GGA-PBEsol predicts that In2Pd3PCl (R3m) (at 7.5 GPa) has a cell volume per atom of 17.3 Å3/atom. GGA-PBEsol predicts that CaMnFeP2 (I-4m2) (on the lattice of CaMnFeAs2) has a density of states N(E) averaged over approximately EF ± 0.2 eV of 0.887 states/eV per atom, a spin polarization near the Fermi level of -47.11 % and a maximum spin magnetic moment on a single atom of 1.045 Bohr magnetons. GGA-PBE gives AlGaIn2O6 (P-6m2) (-1.5% biaxial strain in the (11-20) plane) a lattice parameter a of 3.305 Å, a cell length c of 11.94 Å, a crystal density of 6.118 g/cc, a mean distance to the closest neighbouring atom of 1.965 Å, a min. In–1NN distance of 2.182 Å and a longest center-to-vertex distance in the In coordination polyhedron of 2.206 Å. r²SCAN predicts that CoPd (R-3m) (remark: not the ground state) has a crystal density of 10.29 g/cc, a mean distance to the closest neighbouring atom of 2.643 Å, a lattice parameter a of 2.682 Å, a cell length c of 12.85 Å and an average distance from the Pd site to its 12 nearest neighbors of 2.662 Å. GGA-PBEsol gives MnCd2SeTe2 (Imm2) (-3% biaxial strain in the (001) plane) a net magnetic moment μ of 0.83 Bohr magnetons per atom. GGA-PBEsol predicts that Al2FeLa3O9 (P4/mmm) (-1% biaxial strain in the (110) plane) has a cell volume per atom of 10.7 Å3/atom. GGA-PBEsol predicts that VWCrO6 (P-421m) has a density of states N(E) averaged over approximately EF ± 0.4 eV of 0.368 states/eV per atom, a spin polarization near the Fermi level of 42.13 % and a maximum spin magnetic moment on a single atom of 2.710 Bohr magnetons. SevenNet-0 (machine-learned potential) gives NbAlO4 (Imm2) (remark: without LO-TO splitting) a highest optical phonon frequency at Γ of 930 cm^-1. PET-OMAD-S (machine-learned potential) gives Sr2H2ClBr (P4mm) (at 4 GPa) a lowest zone-center optical phonon frequency (negative if imaginary) of 98.06 cm^-1. MACE-MPA-0 (machine-learned potential) gives CrCoTa (P3m1) (remark: without LO-TO splitting) a highest optical phonon frequency at Γ of 204 cm^-1. AM05 predicts that ordered Na0.5Li2.5Bi (P3m1) (remark: doubtful: it includes the strain energy of another functional's geometry) has a formation energy of -0.47 eV/atom. PW91 predicts that GeSb2S4 (R3m) (remark: doubtful: it includes the strain energy of another functional's geometry) has a formation energy of -0.19 eV/atom. GW (G0W0@PBE) gives cubic perovskite HfSrO3 a calculated VBM–CBM gap of 5.42 eV. In the lab, it shows a band gap of 6.1 eV (cubic perovskite). LDA predicts that Ge3C (P-4m2) has an elastic modulus C33 of 195.7 GPa, an elastic modulus C44 of 88.24 GPa, a Poisson's ratio (Voigt–Reuss–Hill average) of 0.244, an empirically estimated Vickers hardness of 10.33 GPa, a speed of sound (longitudinal, polycrystalline) of 5.907 km s⁻¹ and a transverse acoustic velocity vT in polycrystalline form of 3.438 km s⁻¹. GGA-PBE predicts that Mg2Pb (Fm-3m) (+1.5% biaxial strain in the (001) plane) has a crystal density of 5.050 g/cc, a mean distance to the closest neighbouring atom of 3.012 Å, a min. Pb–1NN distance of 3.012 Å, a longest center-to-vertex distance in the Pb coordination polyhedron of 3.012 Å and a strain perpendicular to the (001) plane of -1.211 %. When unstrained Mg2Pb (antifluorite, Fm-3m) is measured, the density is 5.1 g/cm³. PET-MAD-S 1.6+D3(BJ) (machine-learned potential) gives BiSbSTe2 (R3m) (remark: without LO-TO splitting) a highest optical phonon frequency at Γ of 232 cm^-1.